Computed values

## zinc-blende AlAs (F-43m), O on As's site next to a vacancy of Al, in its lowest form at each charge
hybrid DFT (HSE06) results
remark: it may have changed its form; not checked against measurements
change in defect formation energy at -2% biaxial strain in the (001) plane, most favorable orientation, charge state -1, Fermi level at the VBM: -542 meV